{"compound": "W2MoSi6", "space_group": "C222, orthorhombic", "system": "[100] axis strained uniaxially by +0.8%", "method": "DFT (PBE)", "E_strain [meV/atom]": 0.959, "uniaxial stress (tension positive) [GPa]": 2.878}
{"compound": "LaRu3GeSi", "space_group": "P-6c2", "method": "DFT (PBEsol)", "a-axis lattice constant [angstrom]": 5.600, "c-axis lattice parameter [angstrom]": 7.364, "ρ [g/cm^3]": 9.014, "average distance from each atom to its closest neighbor [angstrom]": 2.574}